{"compound": "Ru at the Σ7 (321)[-111] symmetric tilt grain boundary in bcc Mo", "system": "1.08 solute atoms per nm²", "method": "r²SCAN", "remark": "this method missed its lab check", "segregation energy at the most favorable segregation site, referenced to the lowest-energy bulk Mo site (negative means segregation is favorable) [eV]": -0.98}